r2SCAN+rVV10 gives HfO2 + 3.12 at.% Mg + 3.12 at.% Mo (cation basis), orthorhombic Pbca, antipolar (stress-free, one quasi-random Hf30MgMoO64 cell) a volume per cation of 32.73 Å3.
r2SCAN predicts that a complex of sodium in an interstitial position and a boron dopant on a silicon site (Na_i–B_Si) in α-quartz SiO2 (in its lowest form at each charge) (remark: not checked against measurements) has a relaxation volume (charge state +1, electron reservoir at the VBM) of 8.2 Å3 and a defect relaxation volume in charge state +1 at E_F = E_CBM of 23.1 Å3.
rev-vdW-DF2 predicts that Si3H8* → SiH3SiH2SiH2* + H* on NiSi(111) (Ni/Si-terminated) with 1.9 nm⁻² of preadsorbed acetylacetonate (1.54 nm² cell, acac: acetylacetonate) (remark: not checked against measurements; an adsorbed state may be short-lived) has a ΔE_rxn (species adsorbed separately) of -1.14 eV.
rev-vdW-DF2 predicts that a 4-atom W cluster on hydroxylated monoclinic HfO2(-111), with 2.3 terminal OH and 2.3 bridging OH per nm² (lowest form found, unreacted with the surface) (remark: the same calculation in r2SCAN+rVV10 missed its lab check; rests on an intact structure that is metastable against reacting with the surface) has an average adatom–adatom binding energy per atom of the cluster, isolated-adatom reference (positive = attractive) of 2.74 eV, an energy required to detach a single atom from the cluster onto the bare surface as an isolated adatom of 4.15 eV, a formation energy per atom relative to the bulk metal of 3.30 eV, an energy released per atom on forming the adsorbed cluster from free gas-phase atoms (positive if exothermic) of 5.43 eV and an E_frag (2 + 2 atoms, fragments adsorbed) of 5.05 eV.
rev-vdW-DF2//r2SCAN+rVV10 predicts that the ligand transfer F* + B(CH3)3 → CH3* + BF(CH3)2, which hands CH3 to a top Al atom (originally bonded to 4 F and 2 O) on amorphous-phase AlOF (1.39 nm² cell) (remark: not checked against measurements; includes a rearrangement after desorption; one site of one small amorphous model; the starting site has a lower form) has a desorption energy of the product molecule of -0.29 eV.
r2SCAN+rVV10 predicts that a C atom (in a molecule with no bond to the surface; bonded to 3 H and C; one of 3 alike) of intact adsorbed tBuCOOH on hydroxylated (0001) surface of α-Al2O3 with a bridging OH density of 15.3 nm⁻² (coverage 0.73 per nm²) has a bond distance R(C–H) of 1.09 Å, a d(C–C) of 1.53 Å and a height along the surface normal, measured from the adsorbate-free slab's topmost heavy atom of 5.1 Å.
DD-RSH-CAM predicts that an iron dopant on a titanium site (Fe_Ti) in Pb2ZrTiO6 (R3m) (remark: less sure for a partly filled d or f shell; a charge may not be stable; this method missed its lab check) has a charge-state transition level (0/+1) referenced to the VBM of 0.37 eV, a donor ionization energy (0/+1) of 4.04 eV, an acceptor ionization energy (-1/0) of 0.42 eV and a charge-state transition level (-1/0) under the CBM of 3.99 eV.
r2SCAN predicts that an O atom (bonded to 3 In and 1 Zn; 2.25 Å from the defect) at an O vacancy holding two H (charge 0; as two H on metals; the missing O was bonded to 2 In and 1 Zn; nearest metals Zn at 1.9 Å, In at 2.2 Å, In at 2.4 Å, Zn at 3.2 Å and In at 3.4 Å) in amorphous In-Zn oxide (In:Zn = 5:1) (remark: not checked against measurements; a learned potential made the glass; the structure isn't a minimum in HSE06; with the core hole its sign may differ) has an O 1s binding energy shift without final-state effects, relative to the O average in the defect-free film of -0.21 eV and an initial-state contribution to the O 1s binding energy shift, referenced to the same atom with no defect present of -0.05 eV.
r2SCAN+rVV10 predicts that layered hexagonal (held flat) AlN with Ca on 8.33% of the cation sites and Hf on 8.33% of the cation sites (clamped to the wurtzite phase's (0001) plane at -2% biaxial strain, one quasi-random Al40Ca4Hf4N48 cell) has a volume per cation of 20.06 Å3, an axial ratio c/a of 1.498 and a (σ_xx + σ_yy)/2 with z along the plane normal, tensile positive of -39.6 GPa.
r2SCAN predicts that MgZnO2(Pmc21):Zr_Mg 12.5%, 2.6×10²¹ cm⁻³ (ordered alloy, periodic array of neutral dopants, at the undoped r2SCAN lattice, site symmetry m, no spin-orbit coupling) (remark: not checked against measurements; the host is distorted throughout the cell; another form is close in energy, and other methods may prefer it) has a mean energy of the Zr d level in the conduction band relative to the VBM of 5.79 eV, a lowest energy of the zirconium d level in the conduction band, referenced to the top of the valence band of 4.76 eV, an upper edge of the Zr d level in the conduction band relative to the VBM of 7.31 eV, an electron occupancy of the resonant Zr d level in the CB of 0.0 % and a percentage zirconium character of the resonant Zr d level in the conduction band of 50 %.
ωB97M-V/C-PCM//B3LYP-D4 with no outer waters gives the aqueous ligand substitution [Ge(OH)4] + C4H6O5 → [Ge(C4H5O5)(OH)3] + H2O (ligand, in any protonation state: L-malate) (remark: not checked against measurements, and ωB97M-V/SMD's mean absolute error on binding constants is 9.3 log units) a log_10 K (25 °C) of -2.3.
RPBE at r2SCAN's lattice gives Hf on La's site next to Si on La's site in hexagonal La2O3 (P-3m1) (charge +2, at a 4-fold site of O, C1 but nearly Cs symmetry, local vibrational mode: the 3rd highest of 4 found about its light atoms, mainly a stretch of O-Si) (remark: its lab check passed, but had no case like this) a harmonic wavenumber ν̃ of 788 cm⁻¹.
r2SCAN+rVV10 on rescaled r2SCAN geometries predicts that diffusion of interstitial boron in Ta2C (P-3m1) (remark: not checked against measurements; a lower path may have been missed) has an energy barrier to diffusion parallel to the (001) plane uncorrected for zero-point vibrations of 3.77 eV and an activation energy for migration in the (001) plane including r2SCAN zero-point energy of 3.73 eV.
r2SCAN ΔSCF predicts that an In atom (neighbours O at 2.03, 2.09 and 2.10 Å; H at 1.72 Å; nearest metal In at 3.16 Å; 1.72 Å from the defect) at an O vacancy holding two H (charge 0; as two H on metals; the missing O was bonded to 2 In and 1 Ga; nearest metals Ga at 1.8 Å, In at 2.1 Å, In at 2.5 Å, Ga at 3.0 Å and Zn at 3.0 Å) in amorphous In-Ga-Zn oxide (In:Ga:Zn = 2:3:1) (remark: not checked against measurements; a learned potential made the glass) has an In 3d core-level binding energy shift relative to the In average in the defect-free film of 0.19 eV.
r2SCAN on a learned potential's geometries gives an excess chlorine atom in a-W2C (mean over cells) (remark: a learned potential made the glass) a mean elementary jump distance along the easiest system-spanning path of 1.2 Å.
RPBE//rev-vdW-DF2 gives CH3 adsorbed on Si-terminated NbSi2(10-12) precovered with 16.3 F per nm² (1.53 nm² cell) (remark: the same calculation in rev-vdW-DF2 missed its lab check on clean surfaces; the surface itself rearranges; the layer rearranges into a higher form than its reference, and a lower one may exist; the layer has a lower arrangement that the search missed; may include a further rebuilding of the surface) an adsorption energy E_ads (negative = bound) of -1.49 eV and a ΔE_ads relative to the clean surface (positive = weaker adsorption) of 0.54 eV.
r2SCAN predicts that an In atom (bonded to 4 O; 3.47 Å from the defect) at interstitial H (charge +1; as a hydroxyl; nearest metals In at 2.4 Å, Zn at 2.5 Å, Zn at 2.6 Å, In at 2.6 Å and In at 2.6 Å) in amorphous phase of In-Ga-Zn-O with 3:1:1 cation stoichiometry (remark: such values missed their lab check, which had only other elements; a learned potential made the glass) has a ¹¹⁵In NMR quadrupolar coupling parameter C_Q of -130 MHz and a quadrupole asymmetry parameter η of 0.41.
rev-vdW-DF2 gives the reaction Ir(C2H4)2(Cp)* → Ir(cyclo[CCHCHCHCH])(C2H4)2* + H* on Ir(111) (remark: this method missed its lab check; the barrier may be too low, as DFT didn't follow the whole path; no saddle, as the path falls straight to the products) a peak energy of the proposed reaction pathway with respect to the adsorbed reactant of 0.16 eV.
r2SCAN gives an O vacancy near the interface of amorphous SiO2 on amorphous InGaZnO4 (model 2) (1.8 Å into the amorphous SiO2 from interface 1, total charge 0, reaction: among the atoms of Si-Si + NH3, a step that breaks Si-H and N-H and forms Si-H and N-H) (remark: one path at one site in one model; only one step of a longer route, starting from an intermediate; not checked against measurements) a reaction energy, ΔE of 0.00 eV.
rev-vdW-DF2 gives solid Dy(C5Me5)2(C5HMe4) (C5HMe4 has SMILES Cc1c(C)c(C)[cH-]c1C) (molecular crystal, space group P-1, 4 formula units per primitive cell) a ρ of 1.495 g/cm^3.
HSE06 gives a complex of a silicon dopant on an indium site and an oxygen dopant on a phosphorus site (Si_In–O_P) in zinc-blende InP (F-43m) (in its lowest form at each charge) a lowest principal value of the force dipole tensor at defect charge q = +2, Fermi level at the top of the valence band (positive when it dilates the crystal) of -10.8 eV, a P_2 (principal elastic dipole components ordered P_1 ≤ P_2 ≤ P_3, positive = expansive), q = +2, E_F = E_VBM of -2.7 eV and a most positive principal value of the elastic dipole tensor for charge state +2, Fermi level pinned at the VBM (positive for an expansive defect) of -0.9 eV.
RPBE on rescaled r2SCAN geometries gives S trapped at a vacancy of Si in RhSi (Pnma) (S next to 6 Rh and 2 Si, including the vacancy's formation, S taken from S2 gas, removed Si referred to the pure element) (remark: not checked against measurements) an E_sol (no ZPE) of 1.07 eV and an E_sol incl. r2SCAN ZPE of 1.10 eV.
LAK on r2SCAN geometries predicts that an H on metal at interstitial H (charge -1) in amorphous In-Ga oxide (In:Ga = 1:5) (remark: such values missed their lab check, which had only other elements; a learned potential made the glass; some sites include a lasting rearrangement of the glass; most sites probably have a lower form) has a mean magnitude of the nuclear quadrupole coupling constant C_Q of ²H over the 9 sites bonded to 1 In and 1 Ga of 0.070 MHz.
r2SCAN-D4/SMD//B3LYP-D4 predicts that the aqueous Ge(OH)3-OGe(OH)3 + HF2⁻ reaction (Ge–O cleavage, GeO2 cluster model) (4 further explicit waters, etchant at 1 mol/L, associative path) (remark: this method missed its lab check; in ωB97M-V/SMD it lies below a neighboring minimum, so is no barrier from that side) has a Gibbs free energy change from the isolated reactants to the second transition state (hydrogen transfer) at 25 °C of -12.1 kJ/mol.